Formula	Symmetry	System	Method	Remark	Result	experimental value
Pt3ReSc2Si4	#115	in the Y2RePt3Si4 lattice	GGA-PBEsol	-	mean distance to the nearest neighbour 2.551 Å; mean distance from the Sc site to its 16 nearest neighbours 3.187 Å	-
Al5CoMn4	#123	(001) plane strained biaxially by +1%, remaining dimensions unchanged	r²SCAN	-	mean distance to the nearest neighbour 2.586 Å; shortest distance from Mn to its first shell of neighbours 2.635 Å; longest distance from Mn to its first shell of neighbours 2.780 Å	-
CrMnP2	#194	in the MnWP2 lattice	GGA-PBEsol	-	mean distance to the nearest neighbour 2.369 Å; mean distance from the Cr site to its 6 nearest neighbours 2.369 Å	-
PbZn5Se6	P3m1	on the lattice of PbZn5S6	r²SCAN	-	mean distance to the nearest neighbour 2.380 Å; mean distance from the Se site to its first shell of neighbours 2.349 Å	-
BaMoPO6	P-31c	on the lattice of BaMoAsO6	r²SCAN	-	mean distance to the nearest neighbour 1.887 Å; mean distance from the P site to its 6 nearest neighbours 1.745 Å	-
GaPbAg2La4	#166	uniaxial strain ∥ [11-20]: +3.6%, transverse dimensions constant	r²SCAN	-	mean distance to the nearest neighbour 3.260 Å; shortest distance from Ag to its first shell of neighbours 3.245 Å; longest distance from Ag to its first shell of neighbours 3.952 Å	-
GaIn5P3Sb3	#156	in the In5GaAs3Sb3 lattice	r²SCAN	-	mean distance to the nearest neighbour 2.649 Å; mean distance from the P site to its 4 nearest neighbours 2.629 Å	-
Al2Cu4NbTi	#123	(001) plane strained biaxially by +2%, remaining dimensions unchanged	r²SCAN	-	mean distance to the nearest neighbour 2.610 Å; shortest distance from Ti to its first shell of neighbours 2.742 Å; longest distance from Ti to its first shell of neighbours 2.899 Å	-
KHCl2	#166	in the KHBr2 lattice	HSE	-	mean distance to the nearest neighbour 2.028 Å; mean distance from the Cl site to its first shell of neighbours 1.566 Å	-
Co4Y2Si3P	#99	uniaxial strain ∥ [110]: +2%, transverse dimensions constant	r²SCAN	-	mean distance to the nearest neighbour 2.400 Å; shortest distance from P to its first shell of neighbours 2.230 Å; longest distance from P to its first shell of neighbours 2.487 Å	-
InSO3H	#2	in the InSeO3H lattice	r²SCAN	-	mean distance to the nearest neighbour 1.649 Å; mean distance from the S site to its 3 nearest neighbours 1.553 Å	-
Mo2Ru3	P3m1	+1.5% uniaxial strain along [0001], other dimensions held	r²SCAN	-	mean distance to the nearest neighbour 2.703 Å; shortest distance from Mo to its first shell of neighbours 2.698 Å; longest distance from Mo to its first shell of neighbours 2.987 Å	-
VNi4S4	I-42m	on the lattice of HfNi4S4	r²SCAN	-	mean distance to the nearest neighbour 2.260 Å; mean distance from the V site to its 10 nearest neighbours 2.501 Å	-
C12H10Cl2ZnN2O4	#2	uniaxial strain ∥ [100]: +3%, transverse dimensions constant	HSE06+D3	-	mean distance to the nearest neighbour 1.254 Å; shortest distance from O to its first shell of neighbours 1.013 Å; longest distance from O to its first shell of neighbours 1.235 Å	-
Al2Te5	Cmc21	on the lattice of In2Te5	r2SCAN+rVV10	-	mean distance to the nearest neighbour 2.675 Å; mean distance from the Al site to its 4 nearest neighbours 2.676 Å	-
Sc5CoGa4	P4/mmm	-3% biaxial strain in the (001) plane, other dimensions held	GGA-PBEsol	-	mean distance to the nearest neighbour 2.761 Å; shortest distance from Ga to its first shell of neighbours 2.808 Å; longest distance from Ga to its first shell of neighbours 3.531 Å	-
TlHBr2	#140	[110]–[001] shear strain: +4.5%	HSE	-	mean distance to the nearest neighbour 2.134 Å; shortest distance from Tl to its first shell of neighbours 3.444 Å; longest distance from Tl to its first shell of neighbours 3.575 Å	-
Mg3GeZn3O7	#160	in the Mg3CdZn3O7 lattice	r²SCAN	-	mean distance to the nearest neighbour 1.988 Å; mean distance from the Ge site to its 4 nearest neighbours 2.201 Å	-
Ba2HfSTe2Se	Immm	+1.6% biaxial strain in the (010) plane, other dimensions held	HSE	-	mean distance to the nearest neighbour 2.917 Å; shortest distance from S to its first shell of neighbours 2.522 Å; longest distance from S to its first shell of neighbours 2.522 Å	-
Ga8C4S2TeSe	#44	in the Sc8C4S2TeSe lattice	GGA-PBEsol	-	mean distance to the nearest neighbour 2.102 Å; mean distance from the Ga site to its first shell of neighbours 2.364 Å	-
Mn3Si	#221	in the Mn3Ge lattice	r²SCAN	-	mean distance to the nearest neighbour 2.676 Å; mean distance from the Si site to its 12 nearest neighbours 2.676 Å	-
Sn2CuO3	#99	uniaxial strain ∥ [110]: +1.5%, transverse dimensions constant	r2SCAN+D3(BJ)	-	mean distance to the nearest neighbour 2.087 Å; shortest distance from Sn to its first shell of neighbours 2.205 Å; longest distance from Sn to its first shell of neighbours 2.245 Å	-
Fe2NbZrP2	#31	[001]–[010] shear strain: +4.5%	r²SCAN	-	mean distance to the nearest neighbour 2.361 Å; shortest distance from Fe to its first shell of neighbours 2.217 Å; longest distance from Fe to its first shell of neighbours 2.534 Å	-
hexagonal close-packed Ar	-	-	HSE06+D3	doubtful: two programs disagree under rVV10	mean distance to the nearest neighbour 3.912 Å; lattice constant a 3.917 Å; lattice constant c 6.384 Å; mean distance from the Ar site to its 12 nearest neighbours 3.914 Å	a = 3.76, c = 6.141 Å (β (hcp, Mg type))
Mo7Zr4Ge6	#229	in the Zr4Co7Ge6 lattice	GGA-PBEsol	-	mean distance to the nearest neighbour 2.488 Å; mean distance from the Mo site to its first shell of neighbours 2.455 Å	-
V4W	#87	in the WCr4 lattice	r²SCAN	-	mean distance to the nearest neighbour 2.497 Å; mean distance from the V site to its 14 nearest neighbours 2.682 Å	-
PdPtIr2	#123	in the Ir2PtNi lattice	r²SCAN	-	mean distance to the nearest neighbour 2.653 Å; mean distance from the Pd site to its 12 nearest neighbours 2.675 Å	-
SrSbAsO6	#149	[1-100]–[0001] shear strain: +3%	r²SCAN	-	mean distance to the nearest neighbour 1.936 Å; shortest distance from Sb to its first shell of neighbours 1.986 Å; longest distance from Sb to its first shell of neighbours 1.990 Å	-
ZnAl5Y4	#38	uniaxial strain ∥ [100]: +1%, transverse dimensions constant	r²SCAN	-	mean distance to the nearest neighbour 2.810 Å; shortest distance from Al to its first shell of neighbours 2.538 Å; longest distance from Al to its first shell of neighbours 2.671 Å	-
ordered Si1.5Sn0.5C	#156	(0001) plane strained biaxially by +1.5%, remaining dimensions unchanged	r²SCAN	-	mean distance to the nearest neighbour 2.036 Å; shortest distance from Sn to its first shell of neighbours 2.178 Å; longest distance from Sn to its first shell of neighbours 2.219 Å	-
MnNaRbH6	#216	in the KNaMnH6 lattice	GGA-PBEsol	-	mean distance to the nearest neighbour 1.883 Å; mean distance from the Rb site to its 12 nearest neighbours 2.744 Å	-
rh-In2O3	-	[1-100]–[11-20] shear strain: +2.25%	HSE	-	mean distance to the nearest neighbour 2.122 Å; shortest distance from O to its first shell of neighbours 2.119 Å; longest distance from O to its first shell of neighbours 2.272 Å	-